CO2 on O-precovered Mo(110) (6.2 O/nm²), A = 1.12 nm² | optB88-vdW//rev-vdW-DF2 (remark: the same calculation in rev-vdW-DF2 missed its lab check on clean surfaces) | ΔE_ads (negative for stable adsorption): -0.89 eV | adsorption energy difference from the bare surface (positive if weaker): 0.66 eV
Mn2(CO)10 on α-cristobalite SiO2(101) with 4.9 single silanols per nm², molecularly adsorbed at 0.61 per nm² | HSE06-D3//r²SCAN+rVV10 (remark: the same calculation in r2SCAN+rVV10 missed its lab check) | binding energy to the surface (negative if bound): -0.78 eV